DFT results

Q: What does DFT (PBEsol) give for InGaAlN3 [Cm, monoclinic]?
A: The electron effective mass is 0.16 m_e.

Q: What does DFT (PBEsol) give for ordered Cd0.25Mg0.75Se0.5Te0.5 [Cmm2, orthorhombic]?
A: The electron effective mass is 0.15 m_e.

Task: estimate the r2SCAN+rVV10 result for a freestanding sheet of rhombohedral CrCl3 (1-layer) (remark: doubtful).
Answer: electron effective mass 3.21 m_e

Task: estimate the DFT (PBEsol) result for In2GaAl3P6 [P31m, trigonal].
Answer: electron effective mass 0.33 m_e

Task: estimate the r2SCAN meta-GGA result for GeSn5N8 [Pm].
Answer: electron effective mass 0.14 m_e

Task: estimate the DFT (PBE) result for ordered Al0.5In0.5ScO3 [Cm, monoclinic].
Answer: electron effective mass 0.48 m_e

Task: estimate the PBE+D3(BJ) result for cubic CsPbCl3 [Pm-3m, cubic].
Answer: electron effective mass 0.27 m_e

Q: What does r2SCAN+rVV10 give for a freestanding sheet of ordered HfS0.5Se1.5 [Pm, monoclinic] (3-layer)?
A: The electron effective mass is 0.39 m_e.

Task: estimate the GLLB-SC result for a sheet of Bi3SbTe6 [Pm] (1 layer).
Answer: electron effective mass 0.11 m_e

Q: What does DFT (PBE) give for Y2Ga2AlN5 [Cm]?
A: The electron effective mass is 0.81 m_e.

Q: What does PBE+D3(BJ) give for a sheet of 1T-HfS2 [P-3m1] (3 layers)?
A: The electron effective mass is 0.44 m_e.

Q: What does DFT (PBEsol) give for Mg2Cd3HgTe6 [C2, monoclinic]?
A: The electron effective mass is 0.08 m_e.